Simulation summary

At the PBEsol on HSE06 geometries level, a Mo-for-Al substitution in sapphire (alumina) (charge +2, spin 1/2, about C1 symmetry, nucleus: Al with 6 O at 1.85 to 1.98 Å, 3.57 Å from the atom with the most spin) (remark: the isotropic part lacks core polarization) shows an isotropic ²⁷Al hyperfine coupling a of 10.6 MHz and an axial ²⁷Al hyperfine coupling b (A∥ = a + 2b) of 1.12 MHz.
At the hybrid DFT (HSE06) level, a complex of a B-for-Al substitution and a N vacancy in wurtzite aluminum nitride (charge +2, spin 1/2, about Cs symmetry, nucleus: Al with 3 N at 1.84 to 1.85 Å, with the most spin, mean of 2 alike) (remark: the isotropic part lacks core polarization) shows an isotropic ²⁷Al hyperfine coupling a of 97.9 MHz and an axial ²⁷Al hyperfine coupling b (A∥ = a + 2b) of 16.3 MHz.